When monoclinic Ni3(AsO4)2 is calculated with r²SCAN+U, the bulk modulus is 135 GPa.

When B3 Ni1 W3 [Cmcm] is calculated with r2SCAN, the bulk modulus is 352 GPa.

We ran r²SCAN+rVV10 on Pb1 Te4 Y2 [C2/m] and found that its bulk modulus is 35 GPa.

We ran r2SCAN on Fe1 Mn1 Si2 [P21] and found that its bulk modulus is 193 GPa.

When Cu2 Li4 Pd3 [P-1] is calculated with r2SCAN, the bulk modulus is 84 GPa.

We ran r2SCAN on Sr3In3Ga2 [Cmcm] and found that its bulk modulus is 39 GPa.

We ran r2SCAN on Ca3 K1 Pd8 [R3m] and found that its bulk modulus is 97 GPa.

When Ba3 O9 Sc4 [R-3m] is calculated with r2SCAN, the bulk modulus is 131 GPa.

When Co2 Ni1 V1 [R-3m] is calculated with PBEsol, the bulk modulus is 248 GPa.

When O6 Sr1 V2 [C2/c] is calculated with r²SCAN+U, the bulk modulus is 30 GPa.

We ran PBEsol on TaVC2 [R-3m] and found that its bulk modulus is 328 GPa.

We ran r2SCAN on Nb5 Si3 [I4/mcm] and found that its bulk modulus is 201 GPa.

We ran r2SCAN on N2 S4 [P42nm] and found that its bulk modulus is 8 GPa.

We ran r2SCAN on C3 Ta1 Ti2 [Pnma] and found that its bulk modulus is 291 GPa.

We ran r2SCAN on Cd1 K4 O3 [Cc] and found that its bulk modulus is 29 GPa.

When Ge1 O4 Pb2 [P42/mbc] is calculated with r2SCAN, the bulk modulus is 74 GPa.

We ran r2SCAN on pyrochlore Y2Hf2O7 and found that its bulk modulus is 182 GPa.

When O6 Ra1 Sb2 [Cmcm] is calculated with r2SCAN, the bulk modulus is 135 GPa.

When Ga1 Mg2 Pt1 [P63/mmc] is calculated with r2SCAN, the bulk modulus is 97 GPa.

When La2 Te1 [I4/mmm] is calculated with r²SCAN+rVV10, the bulk modulus is 58 GPa.

When LuAgSn [P-62m] is calculated with r2SCAN, the bulk modulus is 84 GPa.

We ran r²SCAN+rVV10 on O20 Sn7 Ti3 [Cmmm] and found that its bulk modulus is 221 GPa.

When Ag1 Ba1 In4 [Cmcm] is calculated with r2SCAN, the bulk modulus is 44 GPa.

We ran r2SCAN on Cu1 Ge1 Lu1 [P-6m2] and found that its bulk modulus is 98 GPa.